Computed values

Crystal & Symmetry & System & Functional & Work function [eV] & experimental value \\
\hline
Sc2AlSi & Amm2 & (110) surface & r²SCAN & 4.13 & - \\
TiHf2N & Cmmm & (100) surface plane & r²SCAN & 3.99 & - \\
Ga2Pd2Mg7 & C2/m & (221) surface plane & r²SCAN & 3.80 & - \\
CuRhZr2 & Fm-3m & (111) surface plane & r2SCAN+rVV10 & 3.43 & - \\
InVTiC & P-3m1 & (10-10) surface plane & r²SCAN & 4.13 & - \\
AlTa & Cmmm & (010) surface plane & r²SCAN & 4.12 & - \\
B2 FeTi & - & (111) surface plane, spin polarization neglected & r²SCAN & 3.71 & - \\
MgSc2Si2 & P4/mbm & (201) surface plane & r²SCAN & 3.96 & - \\
L12 Pt3V & - & (111) surface plane & r²SCAN & 5.15 & - \\
Sr2CuGeSi2 & Fmmm & (011) surface & r²SCAN & 2.34 & - \\
Ga2Fe8Si & C2/m & (112) surface plane & r²SCAN & 4.70 & - \\
Mn2VB4 & Immm & (001) surface plane & r²SCAN & 3.48 & - \\
Sc5SiTe4 & I4/m & (310) surface & r2SCAN+rVV10 & 3.52 & - \\
CoMoB & Pnma & (101) surface plane, spin polarization neglected & r²SCAN & 4.82 & - \\
BiIn2 & P63/mmc & (0001) surface plane & r2SCAN+rVV10 & 4.09 & - \\
hcp Co & P63/mmc & (10-10) surface & r²SCAN & 4.74 & Co (P63/mmc): work function 4.97 eV (measured in UHV) \\
Sn2Tl2Rb & I4/mmm & (100) surface plane & r2SCAN+rVV10 & 3.54 & - \\
Y2CTe & R-3m & (10-14) surface & r²SCAN & 3.64 & - \\
Tl2In & Cmmm & (131) surface & r²SCAN & 3.73 & - \\
cubic Laves phase Fe2Zr & - & (100) surface plane & r²SCAN & 3.69 & - \\
In3Sr4Li & R-3m & (11-20) surface plane & r2SCAN+rVV10 & 3.09 & - \\
In2TiMg & P4/mmm & (103) surface plane & r2SCAN+rVV10 & 4.08 & - \\
Hg6Hf & P4/mmm & (110) surface plane & r²SCAN & 3.86 & - \\
BaMg11Au & C2/m & (111) surface & r²SCAN & 3.35 & - \\